DFT results

| compound | space group | theory | remark | formation energy per atom [eV atom⁻¹] |
|---|---|---|---|---|
| ordered HfSiTe$_{0.25}$S$_{0.75}$ | I4mm | PET-OMat-S (machine-learned potential) | doubtful: it relaxed to a cell whose proportions differ from the given one's by over 8% | -1.01 |